Calculated properties

tetragonal Sr$_2$TeS [P4/mmm, no. 123]; PBE (remark: doubtful: it includes the strain energy of another functional's geometry); SrTe–SrS mixing energy (Fm$\bar{3}$m endmembers as reference): 98.98 meV/atom